DFT results

Q: What does r2SCAN give for NbAl3 on ZnSe(110)?
A: The interface energy is 0.95 J/m².

Task: estimate the r2SCAN result for a Bi/SiGe (110) Schottky junction.
Answer: interface energy 0.61 J/m²

Task: estimate the r2SCAN result for a Cd/Ge (111) Schottky junction.
Answer: interface energy 0.53 J/m²

Q: What does r2SCAN give for Er3Si5 on InP(001)?
A: The interface energy is 0.03 J/m².

Task: estimate the r2SCAN result for a ScPt/Cd2SeTe (001) Schottky junction.
Answer: interface energy 0.13 J/m²

Task: estimate the r2SCAN result for a Zn/ZnS (001) Schottky junction.
Answer: interface energy 0.73 J/m²

Q: What does r2SCAN give for a ScGe/3C-SiC (001) Schottky junction?
A: The interface energy is 1.76 J/m².

Task: estimate the r2SCAN result for V3Pt on BAs(001).
Answer: interface energy 1.35 J/m²

Task: estimate the r2SCAN result for LaZn4 on ZnO(0001).
Answer: interface energy -2.12 J/m²

Q: What does r2SCAN give for Pd3Sn on ZnO(0001)?
A: The interface energy is 0.98 J/m².

Task: estimate the r2SCAN result for an IrTe2/Si (001) Schottky junction.
Answer: interface energy 0.52 J/m²

Task: estimate the r2SCAN result for a Na/InP (001) Schottky junction.
Answer: interface energy -0.64 J/m²

Q: What does r2SCAN give for V3Si on Ga2AsSb(001)?
A: The interface energy is 1.17 J/m².

Q: What does r2SCAN give for a Hf5Ga3/GaN (0001) Schottky junction?
A: The interface energy is 0.25 J/m².

Q: What does r2SCAN give for a Ni3B/diamond (110) Schottky junction?
A: The interface energy is 3.98 J/m².

Q: What does r2SCAN give for a RuB2/AlN (000-1) Schottky junction?
A: The interface energy is 2.62 J/m².

Task: estimate the r2SCAN result for a Ta5Si3/Si (001) Schottky junction, with Li segregated at the interface.
Answer: interface energy 1.42 J/m²

Task: estimate the r2SCAN result for a TiZn2/AlN (0001) Schottky junction.
Answer: interface energy 1.92 J/m²

Task: estimate the r2SCAN result for a NbPtSi/Ge (001) Schottky junction.
Answer: interface energy 1.31 J/m²

Task: estimate the r2SCAN result for CaAu5 on 4H-SiC(0001).
Answer: interface energy 1.52 J/m²

Q: What does r2SCAN give for a VB/Si (001) Schottky junction?
A: The interface energy is 2.05 J/m².

Q: What does r2SCAN give for a CoGa3/4H-SiC (000-1) Schottky junction?
A: The interface energy is 1.71 J/m².

Task: estimate the r2SCAN result for CaGe on GaN(10-10).
Answer: interface energy 0.71 J/m²

Q: What does r2SCAN give for an Er3Si5/H-terminated diamond (110) Schottky junction?
A: The interface energy is 0.10 J/m².